Within r2SCAN+rVV10, one N2 molecule in hydrogenated amorphous carbon (a-C:H, 36 at.% H, C96H54 cell) (remark: not checked against measurements; the glass is a bond-switching model; for the intact gas, which may also react with the glass) is found to have an incorporation energy at the lowest-energy site (relative to the isolated gas species, negative if bound, median of 5 supercells) of -0.30 eV and a ΔE_sol with ZPE (most stable site, relative to the free gas, < 0 if bound, median of 5 cells) of -0.28 eV. Within HSE, a Ru-on-Hf substitution (Ru_Hf) in monoclinic HfO2 [P21/c, No. 14] (charge -1, spin 1/2, about C1 symmetry, nucleus: Hf with 7 O at 2.04 to 2.25 Å, 3.32 Å from the atom with the most spin) is found to have a spin density integrated over the atom's Voronoi cell of 0.001 electrons and a d contribution to the site's PAW-sphere spin magnetisation of 0.001 electrons.